Computed values

Task: estimate the r²SCAN result for Br6CdCs2Hg (space group P-3m1) (remark: doubtful: it includes the strain energy of another functional's geometry).
Answer: enthalpy of mixing ΔH_mix from the P63/mmc end members CsCdBr3 and CsHgBr3 -0.069 meV/atom